DFT results

HfZr2SiC4 in #156 by DFT-LDA → calculated largest energy gap near the Fermi level 0.635 eV, calculated gap between the highest occupied and lowest unoccupied levels 0.635 eV
InBiTe2 in #160 by SevenNet-0 (machine-learned potential) → E_form -0.28 eV per atom
MnAu3 in #139 by PET-OMat-S (machine-learned potential) → bulk elastic modulus 122 GPa
Ni6AgS8 in #148, Se on the S site (next to 1 Ag and 3 Ni), 1 in 16 by DFT (r2SCAN) → lattice parameter a 9.049 Å, unit-cell parameter c 10.29 Å, average of the 4 shortest interatomic distances from the doping site 2.381 Å, atomic volume change ΔΩ/Ω0 0.957 %
VNbO4 in I41/a, (001) surface, 12.6 Å film by hybrid DFT (HSE06) → magnetic moment per atom 0.33 μB per atom
Sr2Pt4AlSi3 in #21, Ba on the Sr site, 1 in 6 by PET-OMat-S (machine-learned potential) → substitutional energy 0.65 eV
NbRu3 in P63/mmc, (0001) surface, 4.3 Å film by rMS-RPBEl → D(E) averaged from about 0.2 eV below to about 0.2 eV above EF 1.255 states/eV per atom
Pt4Cu3Al in C2/m, (100) surface, 9.9 Å film by DFT (PBEsol) → γ_surf 2.10 J/m2
wolframite-type MgWO4 in P2/c, Y substituting for Mg, 1 in 4 by HISS (remark: doubtful: differences from other cells or methods may come from unequal k-meshes, smearings or other settings) → maximum local spin moment 0.469 μ_B
Pb6Te3SeS2 in #47 by hybrid DFT (HSE06) → average nearest-neighbor distance around S (CN = 6) 3.088 Å
Sr2Au3Ga6 in P31m by HSE12s → D(E) averaged from about 0.4 eV below to about 0.4 eV above EF 0.360 states/eV per atom
TiNi3Al4 in I4/mmm, (100) surface, 7.7 Å film by SevenNet-0 (machine-learned potential) → γ_surf 1.29 J/m2
Be2SeTe in #122, P on the Te site, 1 in 16 by DFT (r2SCAN) → substitutional energy 1.31 eV
ZrP in #160, neutral native Zr interstitial, 28-atom cell by HSE12s → D(E) averaged from about 0.4 eV below to about 0.4 eV above EF 0.271 states/eV per atom
La4GaSn3 in #25 by vdW-DF-cx → D(E) averaged from about 0.4 eV below to about 0.4 eV above EF 0.863 states/eV per atom
LaY3O6 in #146, Hf on the La site, 1 in 4 by hybrid DFT (HSE06) (remark: doubtful: it includes the strain energy of another functional's geometry) → substitutional energy 2.15 eV